ωB97M-V//ωB97X-D3(BJ) predicts that the gas-phase dissociative electron attachment e⁻ + BMe2(hfac) → BMe(hfac) + CH3⁻ (hfac: hexafluoroacetylacetonato) (remark: not checked against measurements) has a thermodynamic threshold energy at 0 K of 1.63 eV.

r2SCAN-D4//ωB97X-D3(BJ) predicts that the gas-phase dissociative electron attachment e⁻ + MgH(NEt2) → Mg(NEt2)⁻ + H (remark: not checked against measurements) has a thermodynamic threshold energy at 0 K of 1.95 eV.

CCSD(T)//ωB97X-D3(BJ) gives the gas-phase ion-pair formation e⁻ + AlF3(PMe3) → AlF3⁻ + PMe3⁺ + e⁻ (remark: not checked against measurements) a thermodynamic threshold energy at 0 K of 8.40 eV.

CCSD(T)//ωB97X-D3(BJ) gives the gas-phase dissociative ionization e⁻ + GaMe(Me-amd) → GaMe + Me-amd⁺ (rearranged) + 2 e⁻ (Me-amd: N,N'-dimethylacetamidinato) (remark: not checked against measurements) a thermodynamic threshold energy at 0 K of 10.56 eV.

CCSD(T)//ωB97X-D3(BJ) predicts that the gas-phase ion-pair formation e⁻ + Bi(NMe2)3 → Bi(NMe2)2⁻ + NMe2⁺ (rearranged) + e⁻ (remark: not checked against measurements) has a thermodynamic threshold energy at 0 K of 6.39 eV.

r2SCAN-D4//ωB97X-D3(BJ) predicts that the gas-phase dissociative ionization e⁻ + ZrF3(NMe2) → ZrF3 + NMe2⁺ (rearranged) + 2 e⁻ (remark: not checked against measurements) has a thermodynamic threshold energy at 0 K of 9.67 eV.

B2GP-PLYP-D3(BJ)//ωB97X-D3(BJ) gives the gas-phase dissociative electron attachment e⁻ + Se(NEt2)(OH) → Se(NEt2) + OH⁻ (remark: not checked against measurements) a thermodynamic threshold energy at 0 K of 0.75 eV.

ωB97M-V//ωB97X-D3(BJ) gives dissociative electron attachment to gas-phase Cr(CO)<sub>5</sub>(NH<sub>3</sub>) producing Cr(CO)<sub>5</sub>⁻ and NH<sub>3</sub> (remark: not checked against measurements) a thermodynamic threshold energy at 0 K of -0.75 eV.

r2SCAN-D4//ωB97X-D3(BJ) gives the gas-phase dissociative electron attachment e⁻ + MgCp(NEt2) → Mg(NEt2) + Cp⁻ (remark: not checked against measurements) a thermodynamic threshold energy at 0 K of 1.77 eV.

B2GP-PLYP-D3(BJ)//ωB97X-D3(BJ) predicts that the gas-phase dissociative ionization e⁻ + Y(NHMe)3 → Y(NHMe)2 + NHMe⁺ (rearranged) + 2 e⁻ (remark: not checked against measurements) has a thermodynamic threshold energy at 0 K of 9.74 eV.

r2SCAN-D4//ωB97X-D3(BJ) gives the gas-phase dissociative ionization e⁻ + CrCp(CO)2(NO) → CrCp(CO)(NO)⁺ + CO + 2 e⁻ (remark: not checked against measurements; the double hybrid and the other functionals disagree; a ground state's spin is unsure) a thermodynamic threshold energy at 0 K of 9.27 eV.

PBE0-D3(BJ)//ωB97X-D3(BJ) predicts that the gas-phase dissociative ionization e⁻ + LaCp2(SiH3) → LaCp2⁺ + SiH3 + 2 e⁻ (remark: not checked against measurements) has a thermodynamic threshold energy at 0 K of 7.15 eV.

ωB97M-V//ωB97X-D3(BJ) predicts that the gas-phase dissociative electron attachment e⁻ + Hf(NiPr2)(OMe)3 → Hf(NiPr2)(OMe)2⁻ + OCH3 (remark: not checked against measurements) has a thermodynamic threshold energy at 0 K of 4.90 eV.

r2SCAN-D4//ωB97X-D3(BJ) gives the gas-phase dissociative electron attachment e⁻ + La(OH)(OiPr)2 → La(OH)(OiPr) + OiPr⁻ (remark: not checked against measurements) a thermodynamic threshold energy at 0 K of 2.81 eV.

B2GP-PLYP-D3(BJ)//ωB97X-D3(BJ) gives the gas-phase dissociative ionization e⁻ + As(iPr)3 → As(iPr)2⁺ + iPr + 2 e⁻ (remark: not checked against measurements) a thermodynamic threshold energy at 0 K of 9.60 eV.

ωB97M-V//ωB97X-D3(BJ) gives the gas-phase dissociative electron attachment e⁻ + V(tBu)Cl3 → V(tBu)Cl2⁻ (rearranged) + Cl (remark: not checked against measurements) a thermodynamic threshold energy at 0 K of 1.25 eV.

r2SCAN-D4//ωB97X-D3(BJ) predicts that the gas-phase dissociative ionization e⁻ + MnCp(CO)(N2) → Mn(CO)(N2) + Cp⁺ + 2 e⁻ (remark: not checked against measurements; a ground state's spin is unsure) has a thermodynamic threshold energy at 0 K of 11.52 eV.

B2GP-PLYP-D3(BJ)//ωB97X-D3(BJ) gives gas-phase DEA of HfCl<sub>3</sub>(hmds) with loss of a neutral bis(trimethylsilyl)aminyl radical to give HfCl<sub>3</sub>⁻ (hmds: bis(trimethylsilyl)amido) (remark: not checked against measurements) a thermodynamic threshold energy at 0 K of 3.97 eV.

ωB97M-V//ωB97X-D3(BJ) gives the gas-phase dissociative ionization e⁻ + In(NH2)(NHtBu)2 → In(NH2)(NHtBu)⁺ + NHtBu + 2 e⁻ (remark: not checked against measurements) a thermodynamic threshold energy at 0 K of 9.09 eV.

PBE0-D3(BJ)//ωB97X-D3(BJ) gives the gas-phase ion-pair formation e⁻ + Ti(NH2)2(NMe2) → Ti(NH2)2⁻ + NMe2⁺ (rearranged) + e⁻ (remark: not checked against measurements) a thermodynamic threshold energy at 0 K of 9.05 eV.

B2GP-PLYP-D3(BJ)//ωB97X-D3(BJ) gives the gas-phase ion-pair formation e⁻ + PH2(hmds) → PH2⁻ + hmds⁺ (rearranged) + e⁻ (hmds: bis(trimethylsilyl)amido) (remark: not checked against measurements) a thermodynamic threshold energy at 0 K of 7.84 eV.

CCSD(T)//ωB97X-D3(BJ) predicts that the gas-phase dissociative ionization e⁻ + Mg(EtCp)(NH2) → Mg(EtCp)⁺ + NH2 + 2 e⁻ (remark: not checked against measurements) has a thermodynamic threshold energy at 0 K of 10.02 eV.

ωB97M-V//ωB97X-D3(BJ) predicts that the gas-phase ion-pair formation e⁻ + MgCp(OtBu) → MgCp⁺ + OtBu⁻ + e⁻ (remark: not checked against measurements) has a thermodynamic threshold energy at 0 K of 8.87 eV.

PBE0-D3(BJ)//ωB97X-D3(BJ) gives the gas-phase dissociative ionization e⁻ + SbMe2(NEt2) → SbMe(NEt2) + CH3⁺ + 2 e⁻ (remark: not checked against measurements) a thermodynamic threshold energy at 0 K of 12.35 eV.